First-principles data

Compound & System & Functional & Remark & q for E_VBM ≤ EF ≤ E_CBM in a-Si3N4 [e] \\
\hline
N dangling bond (backed by two Si) with added H near the interface of SiO2 on Si3N4 & 3.7 Å into the a-Si3N4 from interface 2 & DFT-r2SCAN & one site in one model; shallow levels aren't counted; a lower structure may be missing & 0.00 \\